DFT results

Mg$_{2}$Hg$_{3}$Zn$_{2}$S$_{7}$ (R3m)
functional: HSE06 hybrid DFT
formation energy per atom: -0.78 eV atom⁻¹

BeAg2GeS4 (I-42m)
functional: MS2
remark: doubtful: it includes the strain energy of another functional's geometry
formation energy per atom: -0.40 eV atom⁻¹

Zr$_{4}$Mo$_{2}$C$_{3}$ (P3m1)
functional: r2SCAN meta-GGA
formation energy per atom: -0.50 eV atom⁻¹

CaYCo$_{2}$Si (Imm2)
functional: HSE06 hybrid DFT
formation energy per atom: -0.08 eV atom⁻¹